Crystal, Space group, Theory, Elastic stiffness constant C44 [GPa], Isotropic Poisson ratio (VRH), Polycrystalline longitudinal elastic wave velocity vl [km s⁻¹], Aggregate shear-wave velocity VS [km s⁻¹], Debye temperature derived from elastic moduli [K]
NaLi2AcP2, P-3m1, PET-OMat-S (machine-learned potential), 43.93, 0.178, 4.801, 3.005, 361.0